First-principles data

DFT (PBEsol) run on MgCu2GeTe4 (I-42m), +4.5% biaxial strain in the (001) plane (remark: without LO-TO splitting) finished: top zone-centre optical mode = 229 cm^-1